First-principles data

CdMg3Se4 in Pmm2 by AM05 → cell volume per atom 27 Å³/atom
Ta5Rh in P4/mmm by DFT (LDA) → cell volume per atom 17 Å³/atom
Ca₄NPTe in Cmcm by r2SCAN+rVV10 → cell volume per atom 24 Å³/atom
Al₂In₂PAs₃ in C2/m by DFT-HSE06 → cell volume per atom 20 Å³/atom
MgCd2ZnSO3 in Pm by DFT-PBEsol → cell volume per atom 16 Å³/atom
Mg₂CdSe₂Te in Cmc2₁, under uniaxial strain of -1% in the [100] direction by DFT-PBEsol → cell volume per atom 29 Å³/atom
MnCo5As in P4/mmm by DFT-HSE06 (remark: doubtful) → cell volume per atom 14 Å³/atom
Ga₂Al₃As₃Sb₂ in Imm2, (001) in-plane biaxial strain of +1.5% by DFT-r2SCAN → cell volume per atom 26 Å³/atom